compound	symmetry	case	method	remark	electronic density of states near the Fermi level (within about 0.4 eV) [states/eV per atom]
Ti4AlAsN2	P-6m2	neutral nitrogen vacancy, simulation box of 32 atoms	SG4	-	0.547
Hf2Sn2S5Te3	Cm	-	r2SCAN	-	0.170
MgTiPd	P4/nmm	-	optB88-vdW	-	0.614
TaW3Se5Te3	P3m1	neutral selenium interstitial, simulation box of 48 atoms	r2SCAN+rVV10	doubtful: the cells may differ in a second way, such as a distortion that only some of them made, so their differences needn't come from the stated change	0.350
NiGe2	Fm-3m	neutral germanium vacancy, simulation box of 24 atoms	r2SCAN	-	0.365
NbMoS2Se2	C2/m	-	r2SCAN	-	0.508
Ba5Ge2Bi	I4/mcm	neutral germanium vacancy, simulation box of 32 atoms	r2SCAN+SOC	-	0.541
PdNi3Se6	R3	-	r2SCAN	-	0.553
La2HfZrPt2	C2/c	neutral Pt-on-Hf antisite, 24-atom cell	MVS	-	0.918
AlB2-type TiB2	P6/mmm	Sn substituting for Ti, 1 in 8	HSE06	-	0.138
Ta2RuCo5	Cmmm	nickel substituting for ruthenium, sublattice concentration 1/4	HSE12s	-	0.271
La3PS2	C2/m	-	PBEsol	-	0.438